When SrNbO₃ in R3̄c is calculated with r²SCAN, the E_f is -3.10 eV per atom.
When Ca₂SnGeAs₄ in I4̄ is calculated with TM (remark: doubtful: it relaxed to a cell whose proportions differ from the given one's by over 8%), the volume is 26.1 Å3/atom.
When Ga₂SeS in R3m (-1% biaxial strain in the (0001) plane) is calculated with rev-vdW-DF2, the energy relative to the unstrained structure is 1.961 meV/atom and the average in-plane stress (tensile positive) is -1.237 GPa.
When VCu2 in P6/mmm is calculated with SevenNet-0 (machine-learned potential), the lowest zone-center optical phonon frequency (negative if imaginary) is 37.89 cm⁻¹.
When KSrHgP in F-43m is calculated with WC, the electron band mass is 0.19 m_e.
We ran HSE06 on ZrVC₂ in P6₃/mmc and found that its density of states N(E) averaged over approximately E_F ± 0.2 eV is 0.367 states/eV per atom.
When Ga5As4Sb in R3m is calculated with SevenNet-0 (machine-learned potential), the volume is 24.9 Å3/atom.
When Cs₂KNaOI₂ in Immm is calculated with r2SCAN+D3(BJ), the electron band mass is 0.38 m_e.
We ran PET-OMat-S (machine-learned potential) on In₂GaAl₂Sb₅ in R3m and found that its lowest zone-center optical phonon frequency (negative if imaginary) is 27.41 cm⁻¹.
We ran PBEsol on Pt6AgSb in Fm-3m (remark: without LO-TO splitting) and found that its highest optical phonon frequency at Γ is 199 cm⁻¹.
We ran PBEsol on Cd₃PbS₄ in Pm3̄m and found that its transverse sound velocity v_t of the polycrystalline aggregate is 2.234 km/s and its elastic Debye temperature θ_D is 268.9 K.
When Ag3Pt5 in Amm2 (on the lattice of Ag3Au5) is calculated with PBEsol (remark: without LO-TO splitting), the highest optical phonon frequency at Γ is 167 cm⁻¹.